Simulation summary

r2SCAN on r2SCAN+rVV10 geometries run on Mo(110) (clean surface), surface Mo atom (bonded to 10 Mo, and to 2 O of the adsorbate; 0.1 Å above the adsorbate-free surface's top heavy atom) beside intact adsorbed SO2, adsorbate coverage of 0.89 per nm² (remark: at best metastable, as a reacted form is lower) finished: ground-state Bader charge of Mo = 0.36 e, Q_Bader of Mo (final state, incl. core-hole charge) = -0.05 e
DFT (r2SCAN) run on an extra Mo atom in amorphous Hf2Si2O5N2, charge +5, mean over cells' lowest sites (remark: a learned potential made the glass) finished: net atomic charge of Mo from Bader analysis = 2.35 e, total spin magnetic moment = 1 μB
DFT (r2SCAN) run on Al (space group Fm-3m), Mo migration by the vacancy mechanism, on Al's site, paired with a vacancy of Al finished: net Bader charge of the Mo atom in the transition state = -1.61 e, local magnetic moment on Mo in the transition state = 0.96 μB, transition-state relaxation volume = -5.2 Å³, shortest Mo-Al interatomic distance at the saddle point = 2.58 Å
DFT (r2SCAN) run on amorphous Al2O3 between Mo(110) electrodes with 6.2 more O per nm², Mo atom (bonded to 2 O at 2.02 to 2.19 Å and 7 Mo at 2.55 to 3.16 Å; bonded to the added O; in the electrode's outer plane) at interstitial O (1.1 Å outside the electrode's outer plane) in a stack (remark: one small model of the interface; the stack has a lower, rebuilt form) finished: ground-state Bader charge of Mo = 0.58 e
DFT (r2SCAN) run on Mo interstitial in a-La2Si2O7, for q = +4, averaged over cells with only the lowest-energy site of each counted (remark: a learned potential made the glass) finished: net atomic charge of Mo from Bader analysis = 2.20 e, total spin magnetic moment = 2 μB
r2SCAN on r2SCAN+rVV10 geometries run on W(110), with half a layer of O in threefold hollows (2×1), Mo atom (in C5MoO5; bonded to 5 C, and to O of the surface) of reacted Mo(CO)6 (split into C5MoO5 (on O) and CO (on W)), coverage 0.88 per nm² (remark: other products may be lower) finished: ground-state Bader charge of Mo = 1.41 e, Q_Bader of Mo (final state, incl. core-hole charge) = 1.15 e, Bader electrons gained by the adsorbate upon core-hole creation (overestimates the charge transfer) = 0.68
r2SCAN on r2SCAN+rVV10 geometries run on Ge(100)-(2×1), with one OH and one H on each dimer, and every OH on the same side of the row, Mo atom (bonded to 2 O and 2 Cl, and to O of the surface) of intact adsorbed MoO2Cl2, coverage 0.78 per nm² finished: ground-state Bader charge of Mo = 2.51 e
DFT (r2SCAN) run on trinickel silicide (Ni3Si) (space group No. 221), Mo_i diffusion finished: QTAIM charge of Mo in the ground-state configuration = 0.74 e, Mo magnetic moment in the lowest-energy configuration = 0.14 μB, defect-induced volume change upon relaxation, lowest-energy state = 25.4 Å³, shortest Mo–Ni interatomic distance in the most stable configuration = 2.51 Å, shortest Mo–Si interatomic distance in the most stable configuration = 2.61 Å
DFT (r2SCAN) run on extra Mo atom in densified amorphous SiO2, net charge +1, mean of the cells (remark: the glass is a bond-switching model) finished: Bader charge on the molybdenum (Mo) atom before migration = 1.20 e, total spin magnetic moment at the initial NEB endpoint = 4 μB, closest-atom distance from Mo at the starting site for migration = 2.08 Å, elastic strain energy of the glass network at the start of migration = 3.19 eV